Calculated properties

crystal; space group; system; theory; remark; result; experiment
Sr5Ru3H16; R3m; gap: HSE06, wavelength: 589, thickness: 500; r2SCAN with independent particles and HSE06's gap, where absorption reaches 1 per μm; 0.35 eV above the gap; photon energy at which the absorption coefficient reaches 1 μm⁻¹ 2.90 eV; -
BiAlO3; Pmc21; -; DFT (r2SCAN); -; "crystallographic density Dx 8.06 g/cm^3; signed distance to the hull of all other phases (positive above) 59 meV per atom; cohesion energy 5.14 eV/atom"; BiAlO3 (perovskite, R3c): density 8.201 g/cm³ (from unit-cell volume)